DFT results

isolated system of one neutral sodium atom and one neutral bismuth atom, lowest-energy state found, separate α and β spatial orbitals by scalar-relativistic r2SCAN → difference between the numbers of majority- and minority-spin electrons at 0.7 Å 0.00, difference between the numbers of majority- and minority-spin electrons at 0.9 Å 0.00, difference between the numbers of majority- and minority-spin electrons at 1 Å 0.00, difference between the numbers of majority- and minority-spin electrons at 1.1 Å 0.00, difference between the numbers of majority- and minority-spin electrons at 1.2 Å 0.00, difference between the numbers of majority- and minority-spin electrons at 1.3 Å 0.00
isolated Ru adatom on Ru(0001) with 0.25 ML of W substituted into the surface layer by RPBE (remark: not checked against measurements; the added element's arrangement is assumed) → Ea for hopping along the fast-diffusion direction 0.653 eV
a-InGaZnO₄ at a low density of 5.24 g/cm³, Zn atom (bonded to 4 O; 2.41 Å from the defect) at interstitial H (charge +1; as a hydroxyl; nearest metals Zn at 2.4 Å, Zn at 2.4 Å, In at 2.7 Å, In at 2.7 Å and In at 2.7 Å) by LAK on r2SCAN geometries (remark: such values missed their lab check; a learned potential made the glass) → QCC C_Q for Zn-67 19.2 MHz
amorphous Ga-Zn oxide (Ga:Zn = 1:1), Zn atom (neighbours O at 1.95, 2.00, 2.06 and 2.23 Å; nearest metal Zn at 2.73 Å; 1.96 Å from the defect) at an O vacancy (charge +1; the missing O was bonded to 1 Ga and 2 Zn; nearest metals Zn at 1.6 Å, Zn at 2.0 Å, Ga at 2.8 Å, Ga at 3.2 Å and Ga at 3.4 Å) by DFT (r2SCAN) (remark: not checked against measurements; a learned potential made the glass; the isotropic part lacks core polarization; this form is never the stable one in HSE06) → A_iso(⁶⁷Zn) 113 MHz, principal ⁶⁷Zn hyperfine coupling constant of smallest magnitude 105 MHz, ⁶⁷Zn hyperfine principal value (intermediate in magnitude) 106 MHz, ⁶⁷Zn hyperfine coupling Azz (largest-magnitude principal value) 127 MHz